DFT results

Ca2HgN2 (I4/mmm)
functional: r2SCAN+rVV10
net moment: 0.00 μB/atom

Y3Mg3RuCl (P4/nmm)
functional: r2SCAN+rVV10
remark: the magnetic order is undecided
net moment: 0.00 μB/atom

B₂CIr₂Th (I4/mmm)
functional: r2SCAN
net moment: 0.00 μB/atom

pyrite-type CdS₂
functional: HSE06
net moment: 0.00 μB/atom

BrCZr (C2/m)
functional: r2SCAN+rVV10
net moment: 0.00 μB/atom

intermetallic CaMgIn (P6̄2m)
functional: r2SCAN
net moment: 0.00 μB/atom

intermetallic Zr₅Al₄ (P6₃/mcm)
functional: r2SCAN
remark: the magnetic order is undecided
net moment: 0.00 μB/atom

Ba₂O₆TeZn (Fm3̄m)
functional: r2SCAN
net moment: 0.00 μB/atom

Ge₂LiO₆Sb (C2/c)
functional: r2SCAN+rVV10
net moment: 0.00 μB/atom

lithium lanthanum antimonide LiLaSb₂ (I4/mmm)
functional: r2SCAN
net moment: 0.00 μB/atom

Pd5AlP (P4/mmm)
functional: r2SCAN
net moment: 0.00 μB/atom

intermetallic Mg₂In (Pnma)
functional: PBEsol
net moment: 0.00 μB/atom

intermetallic YScSn₆ (Fm3̄m)
functional: r2SCAN
net moment: 0.00 μB/atom

Al₁₂O₂₁Sr₈Te₂ (P1)
functional: r2SCAN
net moment: 0.00 μB/atom

barium chromium sulfide BaCrS₂ (P4/nmm)
functional: r2SCAN
remark: the magnetic order is undecided
net moment: 0.00 μB/atom

defect chalcopyrite cadmium gallium telluride (I4̄)
functional: r2SCAN
net moment: 0.00 μB/atom

ClLa₂P (R3̄m)
functional: r2SCAN+rVV10
net moment: 0.00 μB/atom

F₆PbTe (Fdd2)
functional: r2SCAN
net moment: 0.00 μB/atom

lithium bismuth chloride LiBiCl₄ (P2₁/c)
functional: r2SCAN+rVV10
net moment: 0.00 μB/atom

intermetallic Zr₃Ir (I4̄2m)
functional: r2SCAN+rVV10
remark: the magnetic order is undecided
net moment: 0.05 μB/atom

K4HCl2 (R-3m)
functional: PBE
net moment: 0.00 μB/atom

rock-salt cesium hydride (Fm3̄m)
functional: HSE06
net moment: 0.00 μB/atom

SbOCl (P21/m)
functional: r2SCAN+D4
net moment: 0.00 μB/atom

calcium gold silicide CaAuSi (P6₃/mmc)
functional: r2SCAN+rVV10
net moment: 0.11 μB/atom